Calculations on Nd₂PbSi₂Se₈ (Cc) with r²SCAN+rVV10 yield a static permittivity of 16.
Calculations on In₂Ni₂La (C2/m) with r2SCAN yield a calculated band gap of 0.0 eV.
With r2SCAN, we obtain for In₃LaN₄ (Cm) a density of 6.54 g/cm³, an energy above competing phases of 82 meV/atom and a cohesive energy of 4.16 eV/atom.
Calculations on Au₂SmSi₂ (I4/mmm) with r²SCAN, for the best-conducting or the mean polarisation yield a photon energy at which transitions between bands give an ε2 of 1 for the best-conducting or the mean polarisation of 0.31 eV.
With r²SCAN+rVV10, we obtain for the (0001) Bi₂GeTe₄ surface (R3m) a surface energy of 0.2 J/m².
With HSE06, we obtain for Cu₂SiSeS₂ (Imm2) a calculated band gap of 1.3 eV.
With r2SCAN, we obtain for PtVO4 (I41md) a largest atomic moment of 0.83 μB, a magnetisation of 0.00 T and a lead of parallel spins over the best other order of -6 meV per magnetic atom.
With r2SCAN, we obtain for the (132) surface of Al5As3S3 (Pmm2) a surface energy of 0.8 J/m².